Computed values

CuAl [R-3m, #166], uniaxial [0001] strain of +2.4% / rVV10 (remark: doubtful) / uniaxial stress, positive in tension: 5.038 GPa
NbTaK2O6 [R3m, #160] / revPBE (remark: doubtful: it includes the strain energy of another functional's geometry) / formation energy: -2.59 eV per atom
orthorhombic ZnGeN2 [Pna21, #33] / HSE06@PBE / computed smallest direct gap: 3.263 eV [lab value: band gap 3.4 eV (vapor-liquid-solid grown, photoluminescence)]
NbMnSi2 [P21, #4] / GGA-PBEsol / density of states within about 0.2 eV of the Fermi level: 0.664 states/eV per atom / spin polarisation near the Fermi level: 0.49 % / largest spin moment on one atom: 1.078 μB
TiHf2O6 [P-3m1, #164] / GGA-PBEsol / density: 9.164 g/cm³ / mean distance to the nearest neighbour: 2.104 Å / lattice constant a: 3.516 Å / lattice constant c: 8.479 Å / mean distance from the Ti site to its 8 nearest neighbours: 2.099 Å
Zr3HfO8 [C222, #21], +1.5% biaxial strain parallel to (001) / HSE / computed smallest direct gap: 5.689 eV
Hf2SrSnO6 [Amm2, #38] / SevenNet-l3i5 (machine-learned potential) / lowest optical phonon at the zone centre (negative if imaginary): -106.0 cm⁻¹
Na2ZnFeF7 [Ima2] / PBE+U / formation energy: -2.80 eV per atom
FeMg14LiO16 [P4/mmm, #123] / GGA-PBEsol / net magnetic moment: 0.15 μB per atom
TlCl [Fm-3m, #225], shear strain of +1.5% between the [110] and [001] directions / GGA-PBE / energy relative to the unstrained cell: 0.129 meV/atom / shear stress: 0.063 GPa
Zr3N2 [R-3c, #167] / GGA-PBE / density of states within about 0.2 eV of the Fermi level: 0.421 states/eV per atom
NbN [I41md, #109] / GGA-PBE / computed band gap: 0.32 eV [lab value: NbN (phase not stated): band gap 0 eV (a metal, no gap)]